zirconium platinum silicide (Zr2PtSi2) in C2/m, #12 by r2SCAN meta-GGA → Zr 4d PDOS per atom integrated over occupied states 3.1, band center ε_4d − EF of occupied Zr states -2.39 eV, Pt 5d PDOS per atom integrated over occupied states 8.9, band center ε_5d − EF of occupied Pt states -4.60 eV, Si 3p PDOS per atom integrated over occupied states 3.0, band center ε_3p − EF of occupied Si states -3.92 eV
Y-Pd-Sn compound Y3PdSn3 in C2/m, #12 by r2SCAN meta-GGA → Y 4d PDOS per atom integrated over occupied states 2.1, band center ε_4d − EF of occupied Y states -1.96 eV, Pd 4d PDOS per atom integrated over occupied states 9.3, band center ε_4d − EF of occupied Pd states -3.35 eV, Sn 5s PDOS per atom integrated over occupied states 1.3, band center ε_5s − EF of occupied Sn states -7.73 eV
iron vanadium sulfide (FeV2S4) in P1, #1 by r2SCAN meta-GGA → Fe 3d PDOS per atom integrated over occupied states 6.3, VBM-referenced center of mass of the occupied Fe 3d partial DOS -3.97 eV, V 3d PDOS per atom integrated over occupied states 3.7, VBM-referenced center of mass of the occupied V 3d partial DOS -2.24 eV, S 3p PDOS per atom integrated over occupied states 4.7, VBM-referenced center of mass of the occupied S 3p partial DOS -3.94 eV
Sc6GeP2Te3 in C2/m, #12 by r2SCAN meta-GGA → P 3p PDOS per atom integrated over occupied states 4.1, band center ε_3p − EF of occupied P states -3.47 eV, Te 5s PDOS per atom integrated over occupied states 1.7, band center ε_5s − EF of occupied Te states -12.21 eV, Te 5p PDOS per atom integrated over occupied states 4.7, band center ε_5p − EF of occupied Te states -3.82 eV
copper gallium germanide (Cu4GaGe) in Imma, #74 by r2SCAN meta-GGA → Cu 3d PDOS per atom integrated over occupied states 9.7, band center ε_3d − EF of occupied Cu states -3.52 eV, Ga 4s PDOS per atom integrated over occupied states 1.2, band center ε_4s − EF of occupied Ga states -7.28 eV, Ga 4p PDOS per atom integrated over occupied states 2.7, band center ε_4p − EF of occupied Ga states -4.20 eV
LaRu4P12 in Im-3 by r2SCAN meta-GGA → La 5d PDOS per atom integrated over occupied states 2.1, band center ε_5d − EF of occupied La states -4.13 eV, La 4f PDOS per atom integrated over occupied states 0.3, band center ε_4f − EF of occupied La states -1.87 eV, Ru 4d PDOS per atom integrated over occupied states 7.4, band center ε_4d − EF of occupied Ru states -2.36 eV
yttrium copper telluride (YCuTe2) in P-421m, #113 by r2SCAN+rVV10 → Y 4d PDOS per atom integrated over occupied states 1.9, Cu 3d PDOS per atom integrated over occupied states 9.9, VBM-referenced center of mass of the occupied Cu 3d partial DOS -1.85 eV, Te 5s PDOS per atom integrated over occupied states 1.7, VBM-referenced center of mass of the occupied Te 5s partial DOS -11.13 eV, Te 5p PDOS per atom integrated over occupied states 4.7
D022 Al3Zr in I4/mmm, #139 by r2SCAN meta-GGA → Zr 4d PDOS per atom integrated over occupied states 3.5, band center ε_4d − EF of occupied Zr states -1.82 eV, Al 3p PDOS per atom integrated over occupied states 2.1, band center ε_3p − EF of occupied Al states -3.10 eV
calcium manganese bromide (Ca5MnBr12) in C2/m, #12 by r2SCAN+U+rVV10 → Mn 3d PDOS per atom integrated over occupied states 5.2, VBM-referenced center of mass of the occupied Mn 3d partial DOS -2.97 eV, Br 4p PDOS per atom integrated over occupied states 5.7, VBM-referenced center of mass of the occupied Br 4p partial DOS -1.58 eV
Sr-Pd-Bi compound Sr2Pd6Bi in C2/m, #12 by r2SCAN meta-GGA → Pd 4d PDOS per atom integrated over occupied states 9.5, band center ε_4d − EF of occupied Pd states -2.61 eV, Bi 6s PDOS per atom integrated over occupied states 1.7, band center ε_6s − EF of occupied Bi states -11.73 eV, Bi 6p PDOS per atom integrated over occupied states 3.4, band center ε_6p − EF of occupied Bi states -3.76 eV
Hf-Ni-Ir compound HfNiIr in P63/mmc, #194 by r2SCAN meta-GGA → Hf 5d PDOS per atom integrated over occupied states 3.1, band center ε_5d − EF of occupied Hf states -3.20 eV, Ni 3d PDOS per atom integrated over occupied states 8.8, band center ε_3d − EF of occupied Ni states -2.01 eV, Ir 5d PDOS per atom integrated over occupied states 8.0, band center ε_5d − EF of occupied Ir states -3.16 eV
La-Pd-In compound LaPd2In4 in Pnma, #62 by r2SCAN meta-GGA → In 5s PDOS per atom integrated over occupied states 1.1, band center ε_5s − EF of occupied In states -5.61 eV, In 5p PDOS per atom integrated over occupied states 1.9, band center ε_5p − EF of occupied In states -2.86 eV
AlN2H6F3 in C2/m, #12 by r2SCAN+rVV10 → Al 3p PDOS per atom integrated over occupied states 0.6, VBM-referenced center of mass of the occupied Al 3p partial DOS -3.36 eV, N 2p PDOS per atom integrated over occupied states 4.3, VBM-referenced center of mass of the occupied N 2p partial DOS -3.77 eV, H 1s PDOS per atom integrated over occupied states 0.4, VBM-referenced center of mass of the occupied H 1s partial DOS -4.98 eV
Fe2Rh3Pd2 in Cmmm by r2SCAN meta-GGA → Fe 3d PDOS per atom integrated over occupied states 6.5, band center ε_3d − EF of occupied Fe states -3.39 eV, Rh 4d PDOS per atom integrated over occupied states 8.2, band center ε_4d − EF of occupied Rh states -2.95 eV, Pd 4d PDOS per atom integrated over occupied states 9.3, band center ε_4d − EF of occupied Pd states -2.93 eV
Ba2AuGa5 in Cmcm by r2SCAN meta-GGA → Ba 5p PDOS per atom integrated over occupied states 5.9, band center ε_5p − EF of occupied Ba states -13.58 eV, Au 5d PDOS per atom integrated over occupied states 9.7, band center ε_5d − EF of occupied Au states -4.49 eV, Ga 4s PDOS per atom integrated over occupied states 1.2, band center ε_4s − EF of occupied Ga states -6.02 eV
barium indium nitride (Ba19In9N9) in C2/m, #12 by r2SCAN+rVV10 → Ba 5p PDOS per atom integrated over occupied states 5.9, band center ε_5p − EF of occupied Ba states -13.04 eV, In 5s PDOS per atom integrated over occupied states 1.4, band center ε_5s − EF of occupied In states -4.64 eV, In 5p PDOS per atom integrated over occupied states 2.3, band center ε_5p − EF of occupied In states -1.40 eV